First-principles data

Co at the Σ9 (221)[1-10] symmetric tilt grain boundary in fcc Cu (substituting for Cu, 1.3 solute atoms per nm²) was studied in r2SCAN meta-GGA (remark: the solute's site lies off the boundary plane), where its nearest-neighbour Co–Cu spacing (minimum) equals 2.46 Å and its GB expansion along the plane normal, referenced to the clean GB equals 0.00 Å.